Calculated properties

formula & space group & case & method & strain energy [meV atom⁻¹] & applied uniaxial stress (σ > 0 for tension) [GPa] \\
\hline
ordered Sn₀.₅Si₀.₅C & P6₃mc & -1.5% uniaxial strain along [11-20] & SevenNet-l3i5 (machine-learned potential) & 2.152 & -3.485 \\